According to HSE06, P replacing N (P_{N}) in β-silicon nitride (charge -1, spin 1/2, on the N site with 3 Si at a mean 1.74 Å, about C1 symmetry, nucleus: N with 3 Si at 1.70 to 1.76 Å, 1.76 Å from the atom with the most spin) (remark: this charge is never the stable one) has a ¹⁴N HFC principal value A_ii (lowest in magnitude) of 46.7 MHz, a ¹⁴N principal hyperfine coupling constant (middle by magnitude) of 46.9 MHz, a largest-magnitude principal value of the ¹⁴N hyperfine tensor of 51.7 MHz and a core polarisation term of the ¹⁴N isotropic HFCC of -0.42 MHz.

According to HSE06, Mn on Ga's site in wurtzite GaN (P63mc) (charge 0, spin 2, about C3v symmetry, nucleus: N with 1 Mn at 1.91 Å and 3 Ga at 1.97 to 1.98 Å, 1.91 Å from the atom with the most spin) has a ¹⁴N HFC principal value A_ii (lowest in magnitude) of -2.19 MHz, a ¹⁴N principal hyperfine coupling constant (middle by magnitude) of -2.19 MHz, a largest-magnitude principal value of the ¹⁴N hyperfine tensor of -7.75 MHz and a core polarisation term of the ¹⁴N isotropic HFCC of 1.52 MHz.